Computed values

DD-RSH-CAM with spin-orbit coupling run on triclinic Ag2Mo2O7 finished: theoretical excess of the smallest direct bandgap over the fundamental bandgap at the DD-RSH-CAM level = 0.03 eV